Ba2N6BrCl (Pm) by LAK (remark: doubtful) → hole effective mass (harmonic mean over directions) 7.510 mₑ
AlTi4Sb (C2/m) by r2SCAN → cell volume per atom 17.3 Å³ per atom